We ran HSE06 on a chlorine–vacancy defect pair (Cl_O–Vac_O) in monoclinic ZrO₂ (charge +2, spin 1/2, on the O site with 3 Zr at a mean 2.09 Å and the O site with 3 Zr at a mean 2.09 Å, about C1 symmetry, nucleus: Zr with 6 O at 2.05 to 2.27 Å, with the most spin) (remark: hardly checked against measurements for such a metal; much of the isotropic part may be the PAW potential's error; the isotropic part is numerically unsure by about 3 MHz; the orbital term is left out, and may be large; the isotropic part lacks core polarization) and found that its isotropic hyperfine parameter a for zirconium-91 is -30.0 MHz.
We ran r2SCAN on HSE06 geometries on a tungsten–vacancy defect pair (W_Hf–Vac_O) in HfZrO₄ [Pc] (polar orthorhombic phase, Hf and Zr in alternate (001) planes, charge 0, spin 1, on the O site with 2 Hf and 2 Zr at a mean 2.19 Å, about C1 symmetry, nucleus: Zr with 6 O at 2.07 to 2.21 Å, 3.33 Å from the atom with the most spin) (remark: hardly checked against measurements for such a metal; the isotropic part is numerically unsure by about 3 MHz; the isotropic part lacks core polarization; in a test radical the isotropic part was over 25% off the all-electron value) and found that its isotropic hyperfine parameter a for zirconium-91 is 13.0 MHz.